First-principles data

[r2SCAN+rVV10] CsCuWSe4 (I-4, #82): formation enthalpy = -0.73 eV/atom
[r2SCAN+rVV10] IrTeCl (P2/m, #10): formation enthalpy = -0.17 eV/atom
[r2SCAN] Mn7TeO12 (R-3, #148): formation enthalpy = -1.85 eV/atom
[r2SCAN] Mn3Cr2O8 (C2/m, #12): formation enthalpy = -2.10 eV/atom
[r2SCAN] rhombohedral La2NiMnO6 (R-3): formation enthalpy = -2.84 eV/atom
[r2SCAN] Sr10Cu2S7 (P-3m1, #164), NSP calculation: formation enthalpy = -1.81 eV/atom
[r2SCAN] Ba2AcBiO6 (P21/c, #14): formation enthalpy = -2.56 eV/atom
[PBE] HfIrGa (P-62m, #189): formation enthalpy = -0.82 eV/atom
[r2SCAN] ordered Cs0.5Rb0.5SrF3 (R3, #146): formation enthalpy = -3.62 eV/atom
[r2SCAN+rVV10] FeSeI (Pmn21, #31): formation enthalpy = -0.28 eV/atom
[r2SCAN] Rb2Ga4O7 (P-1, #2): formation enthalpy = -1.99 eV/atom
[PBE] CsMnFeS3 (C2221): formation enthalpy = -0.85 eV/atom
[r2SCAN+D4] RhTeI (P3m1, #156): formation enthalpy = -0.41 eV/atom
[r2SCAN] K4AsI (I41/amd, #141): formation enthalpy = -0.87 eV/atom
[r2SCAN+rVV10] Na3Cu8Se8 (P-3m1, #164): formation enthalpy = -0.46 eV/atom
[r2SCAN] Mg3NiCuSb3 (P3m1, #156): formation enthalpy = -0.38 eV/atom
[PBEsol] Zr4CoNi5Sn4 (P-42m, #111): formation enthalpy = -0.56 eV/atom
[r2SCAN+U] RbNiF3 (P63/mmc, #194): formation enthalpy = -2.64 eV/atom
[r2SCAN] K4CoO2F3 (P4/nmm, #129): formation enthalpy = -2.34 eV/atom
[r2SCAN+U+rVV10] NiMn12Cl21F5 (P1): formation enthalpy = -1.80 eV/atom
[r2SCAN+rVV10] LiCuO2 (Fd-3m, #227): formation enthalpy = -1.30 eV/atom
[r2SCAN] Ti2V2AlC3 (P3m1, #156): formation enthalpy = -0.78 eV/atom
[PBEsol] LaMg2Ni9 (R-3m, #166): formation enthalpy = -0.23 eV/atom
[r2SCAN+rVV10] RbAgBr3 (Pm-3m, #221): formation enthalpy = -1.04 eV/atom